Calculations on Mg substituting for Zn (site 3 of 3) in Zn4GeSi3N8 (space group P-4) (1 in 8) with r2SCAN meta-GGA yield a unit-cell parameter a of 4.482 Å, a lattice parameter c of 8.405 Å, a mean dopant-site bond length (CN = 4) of 2.049 Å and a volume change per atom of 0.380 %.

With DFT (PBEsol), we obtain for Ni_Co in C15 Co2Ti (1/16 substitution) a unit-cell parameter a of 6.557 Å, a mean dopant-site bond length (CN = 6) of 2.329 Å and a volume change per atom of 0.193 %.

With r2SCAN meta-GGA, we obtain for orthorhombic ordered In0.5Al0.5As0.75P0.25 (space group Fmm2) a unit-cell parameter a of 8.231 Å, a lattice parameter b of 8.257 Å and a lattice parameter c of 11.69 Å.

With DFT (PBE), we obtain for Pd_Co in cubic CoMg2O4 (space group Fd-3m) (1/4 substitution) (remark: doubtful) a unit-cell parameter a of 8.463 Å, a mean dopant-site bond length (CN = 4) of 1.991 Å and a volume change per atom of 2.029 %.

Calculations on Cd2ZnTe3 (space group Cmc21) with DFT (PBEsol) yield a unit-cell parameter a of 4.471 Å, a lattice parameter b of 23.35 Å, a lattice parameter c of 7.371 Å, a mass density of 5.808 g cm⁻³, an average nearest-neighbor distance ⟨dNN⟩ of 2.694 Å and a minimum nearest-neighbour distance of 2.628 Å.

With r2SCAN meta-GGA, we obtain for Al substituting for Cd in CdB4Sn (space group Pmmm) (1 in 4) a unit-cell parameter a of 3.102 Å, a lattice parameter b of 4.164 Å, a lattice parameter c of 5.372 Å, a mean dopant-site bond length (CN = 12) of 2.606 Å and a volume change per atom of -2.717 %.

Calculations on W_Nb in Cr3Si-type AlNb3 (1/24 substitution) with DFT (PBEsol) yield a unit-cell parameter a of 5.132 Å, a mean dopant-site bond length (CN = 14) of 2.955 Å and a volume change per atom of -0.444 %.

With DFT (PBEsol), we obtain for monoclinic ordered In0.4Ga0.2Al0.4P (space group Cm) a unit-cell parameter a of 13.19 Å, a lattice parameter b of 3.973 Å, a lattice parameter c of 9.729 Å, a mass density of 3.804 g cm⁻³, an average nearest-neighbor distance ⟨dNN⟩ of 2.392 Å and a β (conventional cell) of 119.5 °.

Calculations on F_O (site 1 of 3) in monoclinic ordered Ge0.25Si0.75O2 (space group C2/m) (4.17% F-doped) with DFT (PBE) yield a unit-cell parameter a of 8.646 Å, a lattice parameter b of 5.537 Å, a lattice parameter c of 4.344 Å, a mean dopant-site bond length (CN = 3) of 1.979 Å and a volume change per atom of 2.573 %.

Calculations on N_O (site 2 of 2) in tetragonal TiSrO3 (space group P4/mmm) (biaxial ε∥ = +1% on (001), doping level 1/18) with DFT (PBEsol) yield a unit-cell parameter a of 3.935 Å, a lattice parameter c of 3.896 Å, a mean dopant-site bond length (CN = 2) of 1.945 Å and a volume change per atom of 0.583 %.

With DFT (PBEsol), we obtain for monoclinic AuInS3 (space group Cc) a unit-cell parameter a of 5.903 Å, a lattice parameter b of 12.62 Å, a lattice parameter c of 6.412 Å, a mass density of 5.841 g cm⁻³, an average nearest-neighbor distance ⟨dNN⟩ of 2.385 Å and a β (conventional cell) of 103.8 °.

Calculations on monoclinic Sn3ZrS3Se5 (space group Pm) with PBE+D3(BJ) yield a unit-cell parameter a of 6.561 Å, a lattice parameter b of 3.750 Å and a lattice parameter c of 11.91 Å.

With DFT (PBEsol), we obtain for In_Sn in trigonal SnTiSe (space group P3m1) (11.1% In-doped) a unit-cell parameter a of 3.341 Å, a lattice parameter c of 6.299 Å, a mean dopant-site bond length (CN = 12) of 3.192 Å and a volume change per atom of -0.138 %.

Calculations on orthorhombic ordered Sc0.6In0.2Al0.2N (space group Imm2) with r2SCAN meta-GGA yield a unit-cell parameter a of 3.140 Å, a lattice parameter b of 4.501 Å, a lattice parameter c of 15.76 Å, a mass density of 5.173 g cm⁻³, an average nearest-neighbor distance ⟨dNN⟩ of 2.182 Å and a minimum nearest-neighbour distance of 2.081 Å.

Calculations on P_S (site 5 of 7) in monoclinic ordered WSe0.25S1.75 (space group Cm) (14.3% P-doped) with PBE+D3(BJ) yield a unit-cell parameter a of 24.63 Å, a lattice parameter b of 3.181 Å, a lattice parameter c of 5.507 Å, a mean dopant-site bond length (CN = 3) of 2.425 Å and a volume change per atom of -1.083 %.

Calculations on As substituting for Se (site 4 of 4) in a sheet of GeSb2Se4 (1 in 16) with rev-vdW-DF2 yield a unit-cell parameter a of 3.967 Å, an out-of-plane distance between the outermost atoms of 10.64 Å, a mean dopant-site bond length (CN = 3) of 2.735 Å and a relative variation of the area per atom of -1.046 %.

With r2SCAN meta-GGA, we obtain for InN (space group F-43m) a unit-cell parameter a of 5.004 Å, a mass density of 6.828 g cm⁻³, an average nearest-neighbor distance ⟨dNN⟩ of 2.167 Å and a minimum nearest-neighbour distance of 2.167 Å. When it is measured, a = 4.98 Å (cubic, 300 K) and the density is 6.97 g/cm³ (cubic, X-ray).

With DFT (PBE), we obtain for tetragonal perovskite TiPbO3 (with +0.5% equibiaxial strain applied parallel to (001)) a unit-cell parameter a of 3.861 Å and a lattice parameter c of 4.710 Å. Measurements on unstrained TiPbO3 (tetragonal, P4mm) find a = 3.905, c = 4.152 Å (298 K).

With DFT (PBEsol), we obtain for Ti_Zr in rocksalt ZrC (1/16 substitution) a unit-cell parameter a of 4.644 Å, a mean dopant-site bond length (CN = 6) of 2.274 Å and a volume change per atom of -1.242 %.

Calculations on a sheet of BiSbTe3 with DFT (PBE) yield a unit-cell parameter a of 4.369 Å, a lattice parameter b of 7.586 Å and an out-of-plane distance between the outermost atoms of 7.525 Å.

Calculations on trigonal WSSe (space group P-3m1) ((0001) biaxial strain ε∥ = +1.5%, ordered-cell indexing) with PBE+D3(BJ) yield a unit-cell parameter a of 3.264 Å and a lattice parameter c of 12.40 Å.

With DFT (PBE), we obtain for tetragonal MoV2TiO10 (space group P4) a unit-cell parameter a of 6.698 Å.

Calculations on Nb2Mo2Ge3Si5 (space group Amm2) with r2SCAN meta-GGA yield a unit-cell parameter a of 9.273 Å, a lattice parameter b of 4.645 Å and a lattice parameter c of 8.136 Å.

With DFT (PBE), we obtain for SrMgO2 (space group Pnma) a unit-cell parameter a of 5.888 Å, a lattice parameter b of 3.377 Å, a lattice parameter c of 11.41 Å, a mass density of 4.215 g cm⁻³, an average nearest-neighbor distance ⟨dNN⟩ of 2.144 Å and a minimum nearest-neighbour distance of 1.978 Å.

Calculations on FeNi2 (space group I4/mmm) with DFT (PBEsol) yield a unit-cell parameter a of 2.471 Å and a lattice parameter c of 10.44 Å.

Calculations on CdTe with DFT-LDA yield a unit-cell parameter a of 6.423 Å, a mass density of 6.018 g cm⁻³, an average nearest-neighbor distance ⟨dNN⟩ of 2.781 Å and a mean interatomic distance between cadmium and its 4 nearest neighbouring atoms of 2.781 Å. When it is measured, a = 6.48 Å (β, cubic) and the density is 5.86 g/cm³ (cubic).

Calculations on tetragonal Co2FeMn (space group P4mm) with DFT (PBEsol) (remark: doubtful) yield a unit-cell parameter a of 2.427 Å, a lattice parameter c of 6.959 Å, a mass density of 9.265 g cm⁻³, an average nearest-neighbor distance ⟨dNN⟩ of 2.427 Å and a minimum nearest-neighbour distance of 2.427 Å.

Calculations on Si_Sb in tetragonal ordered In0.5Al0.5Sb (space group I-42d) (1/16 substitution) with DFT (PBEsol) yield a unit-cell parameter a of 6.345 Å, a lattice parameter c of 12.45 Å, a mean dopant-site bond length (CN = 4) of 2.528 Å and a volume change per atom of -1.583 %.

With DFT (PBE), we obtain for Se substituting for P in wurtzite BP (space group P63mc) (1 in 18) a unit-cell parameter a of 3.218 Å, a lattice parameter c of 5.301 Å, a mean dopant-site bond length (CN = 4) of 2.092 Å and a volume change per atom of 1.009 %.

With DFT (PBE), we obtain for Sb_Ge (site 2 of 2) in tetragonal ordered Hf0.5Zr0.5GeO4 (space group I-4) (1/4 substitution) a unit-cell parameter a of 4.998 Å, a lattice parameter c of 10.67 Å, a mean dopant-site bond length (CN = 4) of 2.027 Å and a volume change per atom of 3.954 %.

With DFT-LDA, we obtain for GeSi3C3Sn (space group P3m1) a unit-cell parameter a of 3.336 Å and a lattice parameter c of 11.28 Å.

Calculations on Si substituting for N in In2AsN (space group P-4m2) (25% Si) with DFT (PBEsol) yield a unit-cell parameter a of 4.052 Å, a lattice parameter c of 5.535 Å, a mean dopant-site bond length (CN = 4) of 2.551 Å and a volume change per atom of 7.442 %.